Computed values

| Formula | Symmetry | Case | Theory | Remark | Result |
|---|---|---|---|---|---|
| Sc₃In₂N₅ | R-3m | - | PBEsol | without LO-TO splitting | highest optical phonon frequency at Γ 620 1/cm |
| RbCsZn₂As₂ | P-3m1 | - | r2SCAN | without LO-TO splitting | highest optical phonon frequency at Γ 231 1/cm |
| Ag₂CuAl₆ | P-3m1 | - | PBEsol | - | minimum optical phonon frequency ω_min at the Γ point (imaginary modes negative) 63.85 1/cm; phonon-limited basal-plane resistivity at 300 K 6.035 μΩ·cm; phonon-limited resistivity along the c axis at 300 K 6.675 μΩ·cm; dimensionless electron–phonon coupling λ_el-ph 0.323; electron MFP at 300 K 17.41 nm |
| MgCdZn₂O₄ | Cmmm | - | r2SCAN | - | ΔE_f -1.76 eV atom⁻¹ |
| SiSnO4 | Cmmm | - | PBEsol | - | atomic volume 10.0 Å^3/atom |
| Nb₆CN₅ | P-3m1 | - | vdW-DF-cx | - | D(E) averaged from about 0.4 eV below to about 0.4 eV above E_F 0.454 states/eV per atom |
| MgHgGe2As4 | I-4 | +1.2% uniaxial strain along [001] | HSE06 | - | calculated band gap E_g 0.65 eV |
| SrRu2O6 | P-31m | +1.6% biaxial strain in the (10-10) plane, other dimensions held | GAM | - | E(ε) − E(0) 3.523 meV atom⁻¹; mean in-plane stress σ_∥ (positive = tensile) 2.919 GPa |